DFT results

monoclinic K<sub>2</sub>Pd<sub>2</sub>NpSe<sub>4</sub> [C2/m, No. 12], 237Np Mössbauer parameters | r²SCAN+rVV10 | Np isomer shift relative to NpAl<sub>2</sub>: 5 mm/s
monoclinic Sr<sub>5</sub>NpN<sub>5</sub> [C2, No. 5], 237Np Mössbauer parameters | DFT (r2SCAN) | Np isomer shift relative to NpAl<sub>2</sub>: -45 mm/s
monoclinic Na<sub>3</sub>CrNp<sub>2</sub>S<sub>6</sub> [C2/m, No. 12], 237Np Mössbauer parameters | DFT (r2SCAN) | Np isomer shift relative to NpAl<sub>2</sub>: 18 mm/s
monoclinic Ba<sub>2</sub>AcNpS<sub>6</sub> [P2<sub>1</sub>/c, No. 14], 237Np Mössbauer parameters | r²SCAN+rVV10 | Np isomer shift relative to NpAl<sub>2</sub>: -22 mm/s
monoclinic K<sub>2</sub>Y<sub>2</sub>NpSe<sub>6</sub> [C2/m, No. 12], 237Np Mössbauer parameters | r²SCAN+rVV10 | Np isomer shift relative to NpAl<sub>2</sub>: -1 mm/s
monoclinic NpAsTe [P2<sub>1</sub>/m, No. 11], 237Np Mössbauer parameters | r²SCAN+rVV10 | Np isomer shift relative to NpAl<sub>2</sub>: 19 mm/s
monoclinic Cs<sub>2</sub>PbNp<sub>2</sub>Se<sub>6</sub> [C2/m, No. 12], 237Np Mössbauer parameters | r²SCAN+rVV10 | Np isomer shift relative to NpAl<sub>2</sub>: 1 mm/s
tetragonal NpCu<sub>4</sub>Al<sub>8</sub> [I4/mmm, No. 139], 237Np Mössbauer parameters | DFT (r2SCAN) | Np isomer shift relative to NpAl<sub>2</sub>: 13 mm/s
rock-salt NpTe, 237Np Mössbauer parameters | r²SCAN+rVV10 | Np isomer shift relative to NpAl<sub>2</sub>: 31 mm/s
Cs4ThNp3Se8 [R-3m], 237Np Mössbauer spectrum | r²SCAN+rVV10 | Np isomer shift relative to NpAl<sub>2</sub>: 25 mm/s
monoclinic NpPuBr<sub>5</sub> [P2<sub>1</sub>/m, No. 11], 237Np Mössbauer parameters | r²SCAN+rVV10 | Np isomer shift relative to NpAl<sub>2</sub>: 33 mm/s
tetragonal NpOS [P4/nmm, No. 129], 237Np Mössbauer parameters | DFT (r2SCAN) | Np isomer shift relative to NpAl<sub>2</sub>: -2 mm/s